DFT results

[DFT-PBEsol] chalcopyrite zinc germanium arsenide, +3.6% equibiaxial strain in (110): total energy per atom referenced to zero strain = 24.55 meV atom⁻¹, average of the two in-plane principal stresses (tension taken as positive) = 4.662 GPa
[DFT-r2SCAN] magnesium metasilicate post-perovskite (Cmcm), uniaxially strained by +1% along [010]: total energy per atom referenced to zero strain = 0.913 meV atom⁻¹, σ (uniaxial, tension positive) = 4.125 GPa
[PET-MAD-S 1.6 (machine-learned potential)] PtHfGe (P63mc): Voigt–Reuss–Hill shear modulus = 53.51 GPa, Young's modulus E in the Hill approximation = 143.8 GPa, relative energy E_rel (reference: F-43m structure) = 80.41 meV atom⁻¹, ν_VRH = 0.344, polycrystalline longitudinal sound velocity = 4.008 km/s, polycrystalline transverse sound velocity = 1.956 km/s
[DFT-HSE06] CdSr2O3 (Imm2): volume per atom = 16 Å3/atom
[r²SCAN+rVV10] WHfS2Te2 (P3m1) (remark: without LO-TO splitting): highest-frequency Γ mode without LO–TO splitting = 367 cm^-1
[DFT-r2SCAN] Cu2AgNi2Pd (Cmmm): magnetic moment = 0.2 μB per atom
[DFT-r2SCAN] GaGe3C3N (Pm): volume per atom = 12 Å3/atom
[DFT-r2SCAN] TiZrMgO5 (Cmc21), under 2 GPa: cell length a = 3.860 angstrom, cell parameter along the b axis = 10.02 angstrom, lattice parameter c = 10.14 angstrom, density ρ = 4.123 g/cm3, average nearest-neighbour interatomic distance = 1.940 angstrom, shortest bond length from Ti to its first coordination sphere = 1.803 angstrom
[DFT-PBEsol] Y2CdO4 (Cmcm): formation energy per atom = -2.8 eV atom⁻¹
[PET-OMat-S (machine-learned potential)] Co4NiNb (F-43m): compression modulus = 185 GPa
[DFT-r2SCAN] Ga6Sr (P4/mmm): density of states within about 0.2 eV of the Fermi energy = 0.315 states/eV per atom
[DFT-HSE06] W7Cr2V3 (Immm), +2.4% equibiaxial strain in (100): density of states within about 0.4 eV of the Fermi energy = 0.423 states/eV per atom, total energy per atom referenced to zero strain = 21.99 meV atom⁻¹, average of the two in-plane principal stresses (tension taken as positive) = 9.709 GPa
[MS1] GeSiO4 (P2221), keeping the SnSiO4 lattice: calculated VBM–CBM gap = 4.1 eV
[PET-OMat-S (machine-learned potential)] Cd3SSe2 (I-4m2) (remark: without LO-TO splitting): highest-frequency Γ mode without LO–TO splitting = 242 cm^-1
[DFT-r2SCAN] AlCu8 (I4/mmm): formation energy per atom = -0.1 eV atom⁻¹
[DFT-PBEsol] Ag2CdSnS4 (Pm) (remark: without LO-TO splitting): highest-frequency Γ mode without LO–TO splitting = 339 cm^-1